According to transition-state theory on rev-vdW-DF2//r2SCAN+rVV10, the reaction Si4H10(g) → Si2H5* + Si2H5* (dissociative adsorption; Si2H5 goes to the Ge rest atom and Si2H5 to the Ge adatom) at an adatom and the nearest rest atom (bare Ge and bare Ge) on adatom-reconstructed clean Ge(111)-2×2 (surface supercell of 1.66 nm²) (remark: r2SCAN+rVV10 missed its lab check on barriers) has a log10 of the rate constant in s⁻¹ from the adsorbed state at 300 °C of 5.8, a log10 of the rate constant in s⁻¹ from the adsorbed state at 400 °C of 6.7 and a log10 of the rate constant in s⁻¹ from the adsorbed state at 500 °C of 7.4.